Calculated properties

Task: estimate the r²SCAN result for Ti3WMo2B4 [#38].
Answer: Fermi-level DOS including spin-orbit effects 0.34 per eV per atom

Q: What does r²SCAN give for ScHfNiIr [#216]?
A: The Fermi-level DOS including spin-orbit effects is 0.62 per eV per atom and the cohesive energy including spin-orbit coupling is 6.04 eV atom⁻¹.

Q: What does r²SCAN give for NbMoIrPt [#47]?
A: The Fermi-level DOS including spin-orbit effects is 0.48 per eV per atom.

Task: estimate the r²SCAN result for VWMo [Amm2].
Answer: Fermi-level DOS including spin-orbit effects 0.42 per eV per atom

Task: estimate the r²SCAN result for Ir2NiSi [#140].
Answer: Fermi-level DOS including spin-orbit effects 0.46 per eV per atom and cohesive energy including spin-orbit coupling 5.92 eV atom⁻¹

Task: estimate the r²SCAN result for ytterbium ruthenate (Yb2Ru2O7) [#227].
Answer: Fermi-level DOS including spin-orbit effects 0.80 per eV per atom

Task: estimate the r²SCAN result for Hf2IrCu [#11].
Answer: Fermi-level DOS including spin-orbit effects 0.48 per eV per atom and cohesive energy including spin-orbit coupling 6.25 eV atom⁻¹

Q: What does r²SCAN give for Mn3PdPt4 [#65]?
A: The Fermi-level DOS including spin-orbit effects is 0.48 per eV per atom.